crystal	space group	case	theory	remark	Seebeck coefficient (1e+18 cm⁻³ doping, 600 K) [μV K⁻¹]	Seebeck coefficient (1e+19 cm⁻³ doping, 600 K) [μV K⁻¹]	Seebeck coefficient (1e+20 cm⁻³ doping, 600 K) [μV K⁻¹]	Seebeck coefficient (1e+21 cm⁻³ doping, 600 K) [μV K⁻¹]
BaRh2Si9	C2/c	holes	HSE06 with spin–orbit coupling	-	180	367	250	92
Cu2Ba2O5	#33	electrons as charge carriers	HSE06 with spin–orbit coupling	The electrons are so heavy that they may hop rather than move in bands, which the calculation assumes	-772	-573	-375	-178
ZnMg2N2	#139	electrons as charge carriers	HSE06 with spin–orbit coupling	-	-601	-404	-214	-74
MgAl2O4	Cmcm	holes	r²SCAN with spin–orbit coupling	-	780	582	385	199